With HSE, we obtain for Ba2Ca2BiSbO (I4mm) a high-frequency dielectric constant ε∞ of 8.05, a refraction index of 2.84, a refractive index anisotropy (Δn) of 0.258, a reflectivity below the band gap of 0.229 and a clamped-ion polarisability of 35.8 Å³ per formula unit.
With r²SCAN, we obtain for LiGaCl3 (Pnma) a high-frequency dielectric constant ε∞ of 3.12, an ionic dielectric constant ε_ion of 5.91, a refraction index of 1.77, a refractive index anisotropy (Δn) of 0.005, a reflectivity below the band gap of 0.077 and a clamped-ion polarisability of 11.2 Å³ per formula unit.
With HSE, we obtain for MgV3O6 (P1) a high-frequency dielectric constant ε∞ of 4.91, a refraction index of 2.22, a refractive index anisotropy (Δn) of 0.243, a reflectivity below the band gap of 0.143 and a clamped-ion polarisability of 15.2 Å³ per formula unit.
Calculations on Mg2Co3O8 (P6_3mc) with r²SCAN+U and HSE06 yield a high-frequency dielectric constant ε∞ of 6.35, an ionic dielectric constant ε_ion of 5.21, a refraction index of 2.52, a refractive index anisotropy (Δn) of 0.794, a reflectivity below the band gap of 0.186 and a clamped-ion polarisability of 19.5 Å³ per formula unit.
With r²SCAN, we obtain for Ba(OCN)I (Pnma) a high-frequency dielectric constant ε∞ of 3.28, an ionic dielectric constant ε_ion of 4.21, a refraction index of 1.81, a refractive index anisotropy (Δn) of 0.119, a reflectivity below the band gap of 0.083 and a clamped-ion polarisability of 12.3 Å³ per formula unit.
Calculations on Rb3Sb2Br9 (P-3m1) with HSE yield a high-frequency dielectric constant ε∞ of 4.16, a refraction index of 2.04, a refractive index anisotropy (Δn) of 0.011, a reflectivity below the band gap of 0.117 and a clamped-ion polarisability of 60.9 Å³ per formula unit.
With HSE, we obtain for MnIn2TiO6 (R3) a high-frequency dielectric constant ε∞ of 4.63, a refraction index of 2.15, a refractive index anisotropy (Δn) of 0.081, a reflectivity below the band gap of 0.133 and a clamped-ion polarisability of 15.5 Å³ per formula unit.
With r²SCAN and r²SCAN+rVV10, we obtain for barium tetrachloroaluminate (P2/c) a high-frequency dielectric constant ε∞ of 2.52, an ionic dielectric constant ε_ion of 2.43, a refraction index of 1.59, a refractive index anisotropy (Δn) of 0.037, a reflectivity below the band gap of 0.052 and a clamped-ion polarisability of 26.1 Å³ per formula unit.
Calculations on strontium closo-dodecaborate (P31c) with HSE yield a high-frequency dielectric constant ε∞ of 2.91, a refraction index of 1.70, a refractive index anisotropy (Δn) of 0.009, a reflectivity below the band gap of 0.068 and a clamped-ion polarisability of 22.8 Å³ per formula unit.
With r²SCAN, we obtain for LiPbP3O9 (P-1) a high-frequency dielectric constant ε∞ of 2.89, an ionic dielectric constant ε_ion of 7.68, a refraction index of 1.70, a refractive index anisotropy (Δn) of 0.031, a reflectivity below the band gap of 0.067 and a clamped-ion polarisability of 16.4 Å³ per formula unit.
With HSE, we obtain for Cs2SnI6 (Fm-3m) a high-frequency dielectric constant ε∞ of 4.31, a refraction index of 2.08, a refractive index anisotropy (Δn) of 0.000, a reflectivity below the band gap of 0.122 and a clamped-ion polarisability of 49.0 Å³ per formula unit.
With r²SCAN and HSE06, we obtain for T′-praseodymium cuprate (I4/mmm) a high-frequency dielectric constant ε∞ of 4.75, an ionic dielectric constant ε_ion of 11.4, a refraction index of 2.18, a refractive index anisotropy (Δn) of 0.268, a reflectivity below the band gap of 0.137 and a clamped-ion polarisability of 13.0 Å³ per formula unit.
Calculations on Al2SiO4F2 (Pnma) with HSE yield a high-frequency dielectric constant ε∞ of 2.55, a refraction index of 1.60, a refractive index anisotropy (Δn) of 0.010, a reflectivity below the band gap of 0.053 and a clamped-ion polarisability of 6.99 Å³ per formula unit. In experiments on it, the refractive index is 1.62 (topaz, single crystal, at 589 nm) and the size of the birefringence is 0.01 (topaz, natural, some OH for F).
Calculations on GaV2O6 (Cm) with HSE yield a high-frequency dielectric constant ε∞ of 4.26, a refraction index of 2.06, a refractive index anisotropy (Δn) of 0.123, a reflectivity below the band gap of 0.121 and a clamped-ion polarisability of 13.9 Å³ per formula unit.
With r²SCAN, we obtain for melilite-type Ho2Be2SiO7 a high-frequency dielectric constant ε∞ of 3.39, an ionic dielectric constant ε_ion of 7.32, a refraction index of 1.84, a refractive index anisotropy (Δn) of 0.039, a reflectivity below the band gap of 0.088 and a clamped-ion polarisability of 13.2 Å³ per formula unit.
With r²SCAN, we obtain for Ag2HfF6 (P-62m) a high-frequency dielectric constant ε∞ of 2.99, an ionic dielectric constant ε_ion of 6.41, a refraction index of 1.73, a refractive index anisotropy (Δn) of 0.011, a reflectivity below the band gap of 0.072 and a clamped-ion polarisability of 10.6 Å³ per formula unit.